First-principles data

crystal & functional & Ir-F separation at the saddle point for the dissociating bond [Å] & TS imaginary mode frequency with a frozen slab (absolute value) [1/cm] & Bader charge on the adsorbate in the transition state (net) [e] & change in forward activation energy on including zero-point energy [eV] \\
\hline
surface reaction IrF$_{4}$_ads → IrF$_{3}$_ads + F_ads on single-crystal Ir(100) & rev-vdW-DF2 & 2.15 & 94 & -1.00 & -0.01 \\